DFT results

[transition-state theory with Eckart tunneling on r²SCAN-D4//ωB97X-D3(BJ)] the gas-phase silylation MoO2I2 + Si2Cl6 → MoO2(SiCl3)I + SiCl3I (remark: not checked against measurements; a lower saddle may exist): log10 k at 100 °C (high-pressure limit, k in cm³ molecule⁻¹ s⁻¹) = -50.0, log10 k at 200 °C (high-pressure limit, k in cm³ molecule⁻¹ s⁻¹) = -42.9, log10 k at 300 °C (high-pressure limit, k in cm³ molecule⁻¹ s⁻¹) = -38.2, log10 k at 400 °C (high-pressure limit, k in cm³ molecule⁻¹ s⁻¹) = -34.9
[DD-r²SCAN] 4H-SiC (space group #186), nearest-neighbor F_i–Mg_Si pair, at the h site of Si, total magnetic moment 0 μ_B for q = -1 and 1 μ_B for q = -2, metastable configuration for q = -1 (remark: a lower electronic state was found; one charge is never the lowest (negative U); such values missed their lab check): structural relaxation energy of the q = -1 state from the atomic positions of the q = -2 state = 1.57 eV
[r²SCAN ΔSCF on r²SCAN+rVV10 geometries] (101)-oriented α-cristobalite SiO2 with a single-silanol surface concentration of 4.9 × 10¹⁴ cm⁻², surface O atom (bonded to Si, and to Ru of the adsorbate; accepting an H bond from O; 0.5 Å below the adsorbate-free surface's top heavy atom) beside the adsorbed product of the step O-Ru(EtCp)* + O3 → O-Ru(EtCpO3)* (earlier: Ru(EtCp)(dmpd) binds at O-H and loses dmpd as Hdmpd; dmpd = 2,4-dimethylpentadienyl), coverage 0.61 × 10¹⁴ cm⁻² (remark: its lab check passed, but had no case like this; the product may have lower forms): O 1s binding energy (referenced to the vacuum level of the adsorbate-free surface, calibrated to one measured line) = 536.11 eV, binding energy offset of the oxygen 1s photoemission peak from the substrate's own peak = -1.86 eV, initial-state component of the O 1s binding energy shift with respect to the substrate line = -0.85 eV, final-state (screening) contribution to the O 1s binding energy shift from the substrate line = -1.01 eV
[ωB97M-V/SMD//B3LYP-D4] the aqueous cleavage of the Si-O bond of Si(OH)3-OSiH3 (a cluster model of SiO2) by H3PO4, 6 further explicit waters, etchant at 1 mol/L, associative path (remark: this method missed its lab check; a structure keeps a stray imaginary mode): electronic energy of the second intermediate (adduct) relative to the isolated reactants = -20.0 kJ/mol
[r2SCAN] amorphous gallium zinc oxide with an atomic Ga:Zn ratio of 1:5, Zn atom (bonded to 4 O; to 5 O without the defect; 2.77 Å from the defect) at interstitial H (charge -1; as H on metal; nearest metals Zn at 1.6 Å, Zn at 1.6 Å, Zn at 2.8 Å, Zn at 2.9 Å and Zn at 3.2 Å) (remark: such values missed their lab check; a learned potential made the glass; usually not the lowest form at this charge; includes a lasting rearrangement of the glass; the sign means little, as η is near 1): ⁶⁷Zn quadrupole coupling C_Q (eQV_zz/h) = -26.6 MHz, EFG tensor asymmetry = 0.95
[HSE06] beta-Si3N4 (space group #176), point defect B_i, chemical potentials referenced to the elemental phases (remark: a lower state may be missing; not checked against measurements): E_f(q = -4, EF = E_VBM) = 23.04 eV
[rev-vdW-DF2] substitutional Al at a Si site of the coincidence interface joining Si-terminated CoSi2(111) to two graphene layers, solute density one per 1.10 nm², 3:7 coincidence cell, 10.9° rotation, graphene strained by 0.1% and 0.1% (remark: the same calculation in r2SCAN missed its lab check; an idealized interface, with no sites tried inside the graphene): Rice-Wang ΔW_sep per solute, solute retained on the cleaved CoSi2 surface (< 0 embrittling) = 0.00 eV
[r2SCAN] β-Ga2O3 (space group #12), nearest-neighbor Zn_Ga–Hf_Ga pair, charge 0, on the Ga site with 6 O at 1.94 to 2.07 Å, atom: Hf with 6 O at 1.97 to 2.19 Å, part of the defect: ground-state Bader charge of Hf = 2.64 e
[RPBE//r²SCAN+rVV10] CdF2(111), reaction Cd(Me2amd)2* → Cd vacancy + Cd(Me2amd)2(g) (Me2amd = N,N'-dimethylacetamidinate) at a top Cd atom (originally bonded to 7 F), A = 1.50 nm² per surface cell (remark: not checked against measurements; a state may be metastable): ΔE_des of the etch product = 0.33 eV
[r2SCAN] BeTe (space group #216), pure shear stress on the (111) plane in the [-1-12] direction: initial shear modulus = 36 GPa
[ωB97X-D3(BJ)] intermediate of the gas-phase protolysis Rh(hfac)(CO)2 + (CH3)2NNH2 → Rh(CH3N(CH3)NH)(CO)2 + Hhfac, singlet, whose only reacting bonds are the old H-N and the new Rh-N; Hhfac: hexafluoroacetylacetone (enol), hfac: hexafluoroacetylacetonate: ΔS(298 K, 1 bar) relative to separated reactants = -162.0 J/(mol K), sum of Hirshfeld charges on the atoms of the first reactant = -0.43 e
[r2SCAN] CuI (space group F-43m), in tension along [100], other stresses relaxed: lateral strain normal to both the tensile axis and [010] at 15% elongation = -5.2 %, lateral strain normal to both the tensile axis and [010] at 17.5% elongation = -5.8 %, lateral strain normal to both the tensile axis and [010] at 20% elongation = -6.4 %, lateral strain normal to both the tensile axis and [010] at 22.5% elongation = -7.0 %, lateral strain normal to both the tensile axis and [010] at 25% elongation = -7.5 %, lateral strain normal to both the tensile axis and [010] at 27.5% elongation = -8.0 %